Bi3SnO7 (space group No. 20) by HSE06 => calculated bandgap energy 0.68 eV
CaPrPd6 (space group No. 123) by r²SCAN => E_f -0.64 eV/atom
W2SiS6 (space group No. 3), neutral v_{W} by r2SCAN+rVV10 => change in net spin moment caused by a single vacancy 0.00 μB
ThZr2Te (space group No. 86) by r²SCAN => E_f -0.47 eV/atom
ThCoGa (space group P4/nmm) by r²SCAN => magnetic moment 0.00 μ_B/atom
Cu2TiTeS2 (space group No. 164) by r²SCAN => atomic volume 19.4 Å^3/atom
BaAu2O2 (space group No. 141) by HSE06 => calculated bandgap energy 2.52 eV
Ag2WSe4 (space group No. 121) by r²SCAN => atomic volume 28.3 Å^3/atom
BaTi6Ta3C6O6 (space group No. 12) by r²SCAN => density ρ 6.83 g/cm³, E_hull (compound itself excluded from the hull) 40 meV/atom, energy of cohesion 7.26 eV/atom, N(EF) 0.17 per eV per atom
Cs2LiPO4 (space group No. 36) by r²SCAN => E_f -2.45 eV/atom
HgF2·H2O (space group No. 62) by r2SCAN+rVV10 => bulk modulus B 37 GPa
Ac2Pd6Si(0001) (space group No. 164) by r²SCAN => work function 4.16 eV
RaBi2O6 (space group No. 162) by HSE06 => atomic volume 18.0 Å^3/atom
La4Si2O7Se3 (space group No. 141) by r²SCAN => calculated smallest direct band-gap energy Eg,dir 2.73 eV
Ca7SnNb8F48 (space group No. 8) by r²SCAN => E_f -3.53 eV/atom
Hf3Ti3OsBi2 (space group No. 189) by r²SCAN => density ρ 11.63 g/cm³, E_hull (compound itself excluded from the hull) 46 meV/atom, energy of cohesion 5.38 eV/atom, N(EF) 0.58 per eV per atom
Bi4Cr6O19 (space group No. 197) by a learned potential, on a structure that the potential relaxed and DFT didn't => volume of the MLFF-optimized structure without DFT optimization 11.05 Å^3/atom, ΔEf with both energy and relaxation from an ML potential instead of DFT -1.576 eV/atom, MLIP energy above competing phases (MLIP-relaxed structure, no DFT relaxation) 139 meV/atom
SrIBr (space group P-3m1) by vdW-DF-cx => E_f -1.93 eV/atom
LiSc3Pd2 (space group No. 227) by r²SCAN => density ρ 5.37 g/cm³, E_hull (compound itself excluded from the hull) 50 meV/atom, energy of cohesion 4.22 eV/atom, N(EF) 0.68 per eV per atom
BaCH4 (space group No. 62) by r²SCAN => atomic volume 12.3 Å^3/atom
MgCd2Te3 (space group No. 9) by r2SCAN+rVV10 => density ρ 5.12 g/cm³, E_hull (compound itself excluded from the hull) 2 meV/atom, energy of cohesion 2.68 eV/atom
Cu3Au-type TiPt3(1 1 1), slab: large by RPBE => ΔE_H (RPBE) -0.42 eV, DFT-RPBE CO adsorption energy -1.25 eV, H adsorption energy minus CO adsorption energy (RPBE) 0.83 eV
barium erbium niobate (space group No. 87) by HSE06 (remark: 4f levels left out) => calculated bandgap energy 4.56 eV
HfTeS (space group No. 62) by r²SCAN => density ρ 8.79 g/cm³, E_hull (compound itself excluded from the hull) 232 meV/atom, energy of cohesion 5.03 eV/atom